{"compound": "monoclinic Rb2(SH)Br", "space_group": "P2_1/m", "method": "r2SCAN+rVV10 shifted to the HSE06 gap", "refractive index at long wavelengths": 1.64, "electronic permittivity": 2.69, "refractive index at 589 nm": 1.67, "birefringence at long wavelengths": 0.004, "birefringence at 589 nm": 0.007, "Abbe number": 33}
{"compound": "C6H6Br2O3", "space_group": "C2/c", "method": "r2SCAN+rVV10 shifted to the HSE06 gap", "refractive index at long wavelengths": 1.78, "electronic permittivity": 3.19, "refractive index at 589 nm": 1.83, "birefringence at long wavelengths": 0.185, "birefringence at 589 nm": 0.206, "Abbe number": 23}